Computed values

| formula | symmetry | method | result |
|---|---|---|---|
| CaScSi2 | Amm2 | DFT (r2SCAN) | ε″ (interband, 3 eV) 15; ε″ (interband, 5 eV) 8.8 |
| HfTa2Fe3 | P4/mmm | DFT (r2SCAN) | ε″ (interband, 0.5 eV) 56; ε″ (interband, 0.75 eV) 45; ε″ (interband, 1 eV) 36; ε″ (interband, 1.25 eV) 33; ε″ (interband, 1.5 eV) 29; ε″ (interband, 2 eV) 23 |